SCAN+rVV10 predicts that triclinic Mg7CoGe6O21 (P1) (far configuration) has a total magnetization of the cell of 10 μB and a maximum atom-resolved spin moment of 3.232 μB.
v2-sregTM predicts that rhombohedral vanadium molybdenum antimonide V3Mo3Sb2 (R32) has a calculated bandgap of 0.00 eV.
HSE06 hybrid DFT predicts that the (010) face of monoclinic CuGaSTe (Cc) (slab thickness = 4.0 Å) has a surface energy per unit area of 0.27 J m-2.
HSE06 hybrid DFT gives a thin film exposing the (10-10) face of V2W intermetallic (approximately 11 Å thick, {211} in cubic notation) a density of states within about 0.2 eV of the Fermi energy of 0.796 states/eV per atom.
PBEsol+D3(BJ) gives the (110) face of orthorhombic Li2SiO3 (Cmc21) (slab thickness = 4.7 Å) an electron affinity of 1.64 eV.
r2SCAN meta-GGA gives the Co_{Ni} defect (site 1 of 4) in trigonal ScMn3Ni8 intermetallic (P3m1) (on 1 of 24 sublattice sites) an energy of substitution of 0.00 eV.
HSE06+D3(BJ) predicts that the neutral V_{Hg} defect (4-fold site) in monoclinic Hg2TeBr3 (P21/c) (24-atom supercell, referenced to the pure elements) (remark: doubtful: it includes the strain energy of another functional's geometry) has an E_form of 1.94 eV.
r2SCAN+D3(BJ) predicts that the Ge_{Al} defect (site 1 of 3) in monoclinic indium gallium aluminum arsenide In3Ga2Al3As8 (Cm) (on 1 of 9 sublattice sites) (remark: doubtful) has an energy of substitution of 1.91 eV.
r2SCAN meta-GGA predicts that the Li_{Zn} defect in hexagonal Mg2Cu3Zn intermetallic (P63/mmc) (on 1 of 6 sublattice sites) has a unit-cell parameter a of 5.016 Å, a lattice parameter c of 7.928 Å, a mean dopant–neighbour distance over the 6 closest atoms of 2.487 Å and a relative change in volume per atom of -0.013 %.
r2SCAN meta-GGA gives a neutral Np vacancy in NpAsSe (P4/nmm) (24-atom cell, from the pure elements) (remark: doubtful: it includes the strain energy of another functional's geometry) an E_form of 4.73 eV.
HSEsol gives the (11-20) face of trigonal yttrium gallium nitride YGaN2 (P3m1) (slab thickness = 7.0 Å) an electron affinity of 1.86 eV.
vdW-DF2 gives the (100) face of tetragonal francium copper fluoride FrCuF3 (I4/mcm) (slab thickness = 9.9 Å) a surface energy per unit area of 0.29 J m-2.
MGGAC gives the neutral V_{N} defect in hexagonal SrCaNI (P63mc) (32-site supercell) a calculated E_LUMO − E_HOMO of 0.181 eV.
DFT-LDA predicts that a neutral Te-on-Ge antisite (site 1 of 5) in SnGe7Te8 (Pm) (32-atom cell) has a calculated E_LUMO − E_HOMO of 0.000 eV.
MACE-MPA-0 (machine-learned potential) gives Ca2Zn4AlSn3 (C222) a polycrystalline transverse sound velocity of 1.969 km/s and a Debye temperature from elastic constants of 231.6 K.
r2SCAN meta-GGA gives the neutral V_{S} defect (5-fold site) in orthorhombic barium calcium zinc sulfide BaCaZnS3 (Cmcm) (36-atom supercell, referenced to the pure elements) an E_form of 3.62 eV.
r2SCAN meta-GGA gives Zr2NbVO8F2 (Cm) (remark: doubtful: the cell and its end members may not have kept one structure) a formation energy referenced to the C2/m phases of ZrVO4F and ZrNbO4F of 14.80 meV per atom.
HSE06 hybrid DFT gives the (001) surface of Hf2IrPd (Cmcm) (8.6 Å film) a density of states within about 0.2 eV of the Fermi energy of 0.545 states/eV per atom.
GGA-PBEsol predicts that the (100) face of orthorhombic hafnium tungsten titanium oxide Hf2WTiO8 (Imm2) (slab thickness = 10.0 Å) has a surface energy per unit area of 1.15 J m-2.
GGA-PBEsol gives orthorhombic CrIr5 intermetallic (Cmmm) an average volume per atom of 13.6 Å^3/atom.
r2SCAN+rVV10 predicts that the (100) face of monoclinic iridium silicide IrSi (P21/c) (slab thickness = 8.4 Å) has a density of states within about 0.2 eV of the Fermi energy of 0.429 states/eV per atom.
BEEF-vdW predicts that the neutral O_{i} defect in orthorhombic titanium silicide TiSi (Cmcm) (24-site supercell) has a density of states within about 0.4 eV of the Fermi energy of 0.497 states/eV per atom.
GGA-PBEsol gives the (110) face of orthorhombic Cu2HgGeS2Te2 (Fmm2) (slab thickness = 14.5 Å) (remark: doubtful: the cells may differ in a second way, such as a distortion that only some of them made, so their differences needn't come from the stated change) an electron affinity of 4.96 eV.
MACE-MPA-0 (machine-learned potential) gives the Ni_{Ru} defect in tetragonal TaRuPd2 intermetallic (P4/mmm) (on 1 of 8 sublattice sites) an energy of substitution of -0.01 eV.
r2SCAN+D3(BJ)-ATM+SOC gives a sheet of TaMoSe4 (Pm) (1 layer) a density of states within about 0.2 eV of the Fermi energy of 0.497 states/eV per atom.
HISS gives a thin film exposing the (11-20) face of Ga4BP4Sb (~8 Å thick, indexed on the ordered crystal's axes) a calculated E_g (direct) of 1.357 eV.
GGA-PBEsol gives tetragonal TaMnPt2 intermetallic (I4/mmm) a unit-cell parameter a of 3.860 Å, a lattice parameter c of 7.894 Å, a theoretical density of 17.68 g/cc, an average nearest-neighbour interatomic distance of 2.729 Å and a minimum atomic pair distance r_min of 2.729 Å.
r2SCAN+rVV10 predicts that Co4V2SiGe3 (Amm2) (remark: doubtful: it includes the strain energy of another functional's geometry) has a formation energy referenced to the I4/mmm phases of Co2VSi2 and Co2VGe2 of -0.253 meV per atom.
PBEsol+DMFT gives a (001) film of Pt2Cu (about 11 Å thick, with Ni for the outermost Pt) a largest long-lived d-shell local moment in the paramagnetic state of 0.938 μB and a maximum equal-time d-shell moment of 1.051 μB.
SCAN gives triclinic AlGa3PAs2Sb (P1) (remark: doubtful: it includes the strain energy of another functional's geometry) a formation energy of -0.36 eV/atom.
r2SCAN meta-GGA predicts that Pb substituting for Al in Sr2CaPt7Al2 (R-3m) (25% Pb) has a density of states within about 0.4 eV of the Fermi energy of 0.387 states/eV per atom.
GGA-PBEsol predicts that the neutral V_{Ga} defect (site 2 of 4) in tetragonal Sc2TiGa9 intermetallic (P4/mmm) (24-atom supercell, referenced to the pure elements) has an E_form of 0.82 eV.